DFT results

tantalum tungsten selenide TaW3Se8 (Imm2), +1.5% uniaxial strain along [100]
functional: DFT-LDA
calculated band gap Eg: 0.0 eV

intermetallic FePd4Mn4 (C2/m)
functional: HSE
remark: not the ground state
calculated band gap Eg: 0.0 eV

Sc5Mn4Pd (P4/mmm)
functional: PBEsol+DMFT
largest local d moment surviving at long times in the paramagnet: 3.274 μB
largest equal-time local magnetic moment of any d shell: 3.465 μB

tin sulfide SnS2 (P63/mmc)
functional: rev-vdW-DF2
R(589 nm): 32.04 %
refractive index at 589 nm: 3.016
extinction coefficient k at 589 nm: 1.274
refractive index at 193 nm: 1.413
extinction coefficient k at 193 nm: 2.805
observed: SnS2 (P-3m1): refractive index = 2.85 (at 589 nm, middle principal value)

intermetallic YZnPb2 (P4/nmm)
functional: GGA-PBEsol
electronic density of states near the Fermi level (within about 0.2 eV): 0.466 states/eV per atom

Bi3Cu2Ge2P (C2)
functional: HSE
electronic density of states near the Fermi level (within about 0.2 eV): 0.111 states/eV per atom

double perovskite Ba2MoNiO6
functional: r²SCAN
formation enthalpy: -2.6 eV atom⁻¹

indium aluminum phosphide InAl6P7 (R3m)
functional: HSE
calculated band gap Eg: 1.7 eV